{"compound": "Hg3ZnTe4", "space_group": "No. 160", "system": "(11-20)-oriented surface, t_film = 6.8 Å", "method": "GGA-PBEsol", "surface energy [J/m²]": 0.2}
{"compound": "YTiNO2", "space_group": "No. 24", "system": "neutral nitrogen vacancy, vs. pure elements, 40 atoms/cell", "method": "r2SCAN+rVV10", "formation energy [eV]": 3.5}
{"compound": "AuCu2In4", "space_group": "No. 12", "system": "(1 0 0)-oriented surface, t_film = 7.1 Å", "method": "HSE06", "remark": "doubtful: it includes the strain energy of another functional's geometry", "surface energy [J/m²]": 0.8}
{"compound": "B5N4As", "space_group": "No. 44", "method": "GGA-PBEsol", "lattice constant a [Å]": 2.705, "lattice constant b [Å]": 13.83, "lattice constant c [Å]": 3.827}
{"compound": "spinel ZnGa2O4", "space_group": "Fd-3m", "system": "Zr substituting for Zn, 1 in 8", "method": "r²SCAN", "lattice constant a [Å]": 8.416, "mean distance from the doped site to its 4 nearest neighbours [Å]": 1.975, "change in volume per atom [%]": 3.193}
{"compound": "Zr2Nb2CN3", "space_group": "R3m", "method": "SevenNet-0 (machine-learned potential)", "volume [Å³ per atom]": 12}
{"compound": "Mg2CdN2", "space_group": "No. 139", "system": "(1 1 0)-oriented surface, t_film = 6.6 Å", "method": "GGA-PBEsol", "ionization energy [eV]": 4.3}
{"compound": "NiNbO4", "space_group": "No. 109", "method": "HISS", "largest spin moment on one atom [μB]": 1.051}